{"formula": "Au₁₁Ga₂₀K", "sg": "No. 164", "xc": "r²SCAN+rVV10", "density [g/cm³]": 9.52, "energy above competing phases [meV/atom]": 30, "cohesive energy [eV/atom]": 3.44, "states at Fermi level [per eV per atom]": 0.26}
{"formula": "B₈C₄Hf₇Sc", "sg": "No. 160", "xc": "DFT (r2SCAN)", "density [g/cm³]": 10.82, "energy above competing phases [meV/atom]": 38, "cohesive energy [eV/atom]": 7.45, "states at Fermi level [per eV per atom]": 0.10}
{"formula": "Ru₂TaTi", "sg": "No. 225", "xc": "DFT (PBEsol)", "density [g/cm³]": 12.07, "energy above competing phases [meV/atom]": 25, "states at Fermi level [per eV per atom]": 0.85}
{"formula": "barium orthotellurate (Ba₃TeO₆)", "sg": "No. 87", "xc": "DFT (r2SCAN)", "density [g/cm³]": 6.30, "energy above competing phases [meV/atom]": 15, "cohesive energy [eV/atom]": 5.03}
{"formula": "K5InSe4", "sg": "P21/m", "xc": "r²SCAN+rVV10", "density [g/cm³]": 3.14, "energy above competing phases [meV/atom]": 28, "cohesive energy [eV/atom]": 3.06}
{"formula": "TiTa3S8", "sg": "P-3m1", "xc": "vdW-DF-cx", "density [g/cm³]": 6.27, "energy above competing phases [meV/atom]": 9, "states at Fermi level [per eV per atom]": 0.44}
{"formula": "SbTe", "sg": "No. 166", "xc": "r²SCAN+D4", "density [g/cm³]": 6.78, "energy above competing phases [meV/atom]": 141, "states at Fermi level [per eV per atom]": 0.54}
{"formula": "InAlF6", "sg": "R-3", "xc": "DFT (r2SCAN)", "density [g/cm³]": 4.24, "energy above competing phases [meV/atom]": 0, "cohesive energy [eV/atom]": 4.75}